| formula | case | functional | remark | log10 of the reaction probability per collision (100 °C, high-pressure limit) | log10 of the reaction probability per collision (200 °C, high-pressure limit) | log10 of the reaction probability per collision (300 °C, high-pressure limit) | log10 of the reaction probability per collision (400 °C, high-pressure limit) |
|---|---|---|---|---|---|---|---|
| gas-phase formation of InHF₂ and GeH₃F from InF₃ and GeH₄ via ligand exchange | - | transition-state theory with Eckart tunneling on ωB97M-V//ωB97X-D3(BJ) | not checked against measurements | -5.0 | -4.7 | -4.4 | -4.2 |
| the gas-phase ligand exchange SiF4 + Si(CH3)3(N(CH3)2) → SiF3N(CH3)2 + SiF(CH3)3 | - | transition-state theory with Eckart tunneling on ωB97M-V//ωB97X-D3(BJ) | not checked against measurements | -14.8 | -13.1 | -12.0 | -11.2 |
| gas-phase protolysis MnCp2 + PH3 → Mn(PH2)Cp + CpH | - | transition-state theory with Eckart tunneling on ωB97M-V//ωB97X-D3(BJ) | this method missed its lab check on rates; a ground state's spin is unsure | -18.4 | -15.4 | -13.4 | -12.0 |
| the gas-phase abstraction Ir(Me-amd)(CO)2 + O → Ir(CH3NC(CH2)NCH3)(CO)2 + OH | Me-amd: N,N'-dimethylacetamidinate | transition-state theory with Eckart tunneling on ωB97M-V//ωB97X-D3(BJ) | not checked against measurements; overstated, as the saddle lies below the reactants | -2.5 | -2.9 | -3.1 | -3.2 |
| gas-phase formation of SiCl₄ and SnHCl₃ from SiHCl₃ and SnCl₄ via ligand exchange | - | transition-state theory with Eckart tunneling on ωB97M-V//ωB97X-D3(BJ) | not checked against measurements | -26.4 | -22.0 | -19.1 | -17.1 |
| gas-phase conversion of Zr(N(CH₃)₂)4 to Zr(N(CH₃)₂)3(SiH₃) by SiH₄ with elimination of HN(CH₃)₂ | - | transition-state theory with Eckart tunneling on ωB97M-V//ωB97X-D3(BJ) | not checked against measurements | -19.1 | -15.9 | -13.7 | -12.2 |
| gas-phase protolysis Ni(CH2CHCH2)Cp + CH3C(O)OH → Ni(CH2CHCH2)(CH3C(O)O) + CpH | - | transition-state theory with Eckart tunneling on ωB97M-V//ωB97X-D3(BJ) | this method missed its lab check on rates; part of the path wasn't followed, so the barrier may be higher | -14.2 | -12.5 | -11.4 | -10.6 |
| gas-phase formation of WHCl₄ and GeH₃Cl from WCl₅ and GeH₄ via ligand exchange | - | transition-state theory with Eckart tunneling on ωB97M-V//ωB97X-D3(BJ) | not checked against measurements; strong spin-orbit coupling is left out | -13.7 | -11.6 | -10.2 | -9.2 |